monoclinic Ca2MnBiO6 in C2/m, no. 12, (010) slab, 8.3 Å thin film
functional: PBEsol
remark: not the ground state
magnetic moment per atom: 0.24 μB/atom

NbPt5Pd2 in I4/mmm, neutral Pt-on-Nb antisite, 32-atom cell, from the pure elements
functional: OFR2
remark: doubtful: it includes the strain energy of another functional's geometry
energy of formation: 2.76 eV

Ni5As2 in Ibam, (110) surface, 10.3 Å film
functional: PBEsol
surface energy γ: 1.36 J/m²

triclinic Mg2In4Ga in P1, no. 1, Si at the In position (SiIn) (site 8 of 8), 1 in every 16 substituted
functional: HSE06
substitutional energy: 0.91 eV

tetragonal BaLaRu2Ge2 in P4mm, no. 99, neutral Ru antisite on the Ge site (RuGe) (site 1 of 2), vs. pure elements, 24 atoms/cell
functional: PBEsol
energy of formation: 2.97 eV

Zr4Pt4SnGeSi2 in Pm
functional: PBEsol
effective mass of electrons: 1.04 m₀

Sr2RuRhO6 in R-3, Sc substituting for Sr, 1 in 6
functional: MACE-MPA-0 (machine-learned potential)
substitutional energy: -1.36 eV

Bi2O3 in Pbcn, (010) surface, 7.8 Å film
functional: r2SCAN+D4
electron affinity: 2.04 eV